{"compound": "Ti(0001) on Li2O(110) (antifluorite structure)", "method": "r2SCAN+rVV10", "remark": "this method failed a lab check: a work of adhesion's change between two substrates", "work of separation [J/m²]": 2.16, "work of adhesion (at most twice the metal's surface energy) [J/m²]": 2.16, "contact angle [degrees]": 96}